DFT results

When SnCO₄ in Cc, no. 9 ((001) biaxial strain, ε = -1%) is calculated with PBEsol, the strain energy Es is 1.038 meV per atom and the direction-averaged in-plane stress σip (positive for tension) is -1.045 GPa.
When HfZrGe2O8 in I-4 is calculated with PBE, the unit-cell edge length a is 4.911 Å, the c lattice constant is 10.65 Å, the ρ_calc is 7.021 g/cc, the average distance from each atom to its closest neighbor is 1.862 Å, the shortest Ge–neighbor distance in the first coordination shell is 1.804 Å and the longest Ge bond length in the first coordination shell is 1.806 Å.
When In2Al2PAs3 in R3m is calculated with r2SCAN, the unit-cell edge length a is 3.820 Å, the c lattice constant is 38.05 Å, the ρ_calc is 5.588 g/cc, the average distance from each atom to its closest neighbor is 2.674 Å, the shortest P–neighbor distance in the first coordination shell is 2.540 Å and the longest P bond length in the first coordination shell is 2.781 Å.
We ran PBEsol on AgNiSn intermetallic in I4/mmm, no. 139 (remark: without LO-TO splitting) and found that its highest-frequency Γ mode without LO–TO splitting is 215 1/cm.
We ran PBEsol on La2Pd2ZnSn in Pc (-1.2% biaxial strain in the (100) plane) and found that its electronic density of states near the Fermi level (within about 0.4 eV) is 0.698 states/eV per atom, its strain energy Es is 1.268 meV per atom and its direction-averaged in-plane stress σip (positive for tension) is -0.750 GPa.
We ran RPBE on hafnium titanium zirconium oxide (HfTiZr₂O₈) in Immm, no. 71 and found that its cell volume per atom is 12.6 Å³ per atom.
We ran PBE on SnSiO4 in Pmn21 and found that its cell volume per atom is 10.2 Å³ per atom.
When a 2D form of WSeTe (uniaxial strain of +1% parallel to the shortest primitive vector) is calculated with r2SCAN, the electron affinity χ is 3.68 eV.